Calculated properties

Task: estimate the PBEsol on r²SCAN geometries result for Pd solute in N3 Nb4 [I4/mmm] (element-rich limits at μi = μi(pure element) or where a vacancy formation energy reaches zero, other compounds neglected) (remark: not checked against measurements).
Answer: equilibrium activation energy of diffusion as an interstitial, from its most stable site (Nb-rich) 4.41 eV and equilibrium activation energy of diffusion as an interstitial, from its most stable site (N-rich) 6.44 eV

Task: estimate the PBEsol on r²SCAN geometries result for Mn solute in N5 Ta4 [I4/m] (element-rich limits at μi = μi(pure element) or where a vacancy formation energy reaches zero, other compounds neglected) (remark: not checked against measurements).
Answer: equilibrium activation energy of diffusion as an interstitial, from its most stable site (Ta-rich) 5.42 eV and equilibrium activation energy of diffusion as an interstitial, from its most stable site (N-rich) 6.65 eV

Task: estimate the r2SCAN meta-GGA result for Ti solute in iridium oxide [P4₂/mnm] (element-rich limits at μi = μi(pure element) or where a vacancy formation energy reaches zero, other compounds neglected) (remark: not checked against measurements; this route is in doubt).
Answer: equilibrium activation energy of diffusion as an interstitial, from its most stable site (Ir-rich) 4.59 eV and equilibrium activation energy of diffusion as an interstitial, from its most stable site (O-rich) 7.45 eV

Q: What does optB86b-vdW on r²SCAN geometries give for Pt solute in dimolybdenum carbide [Pbcn] (element-rich limits at μi = μi(pure element) or where a vacancy formation energy reaches zero, other compounds neglected) (remark: not checked against measurements; a lower, disordered structure isn't counted; this route is in doubt)?
A: The equilibrium activation energy of diffusion as an interstitial, from its most stable site (Mo-rich) is 4.62 eV and the equilibrium activation energy of diffusion as an interstitial, from its most stable site (C-rich) is 4.90 eV.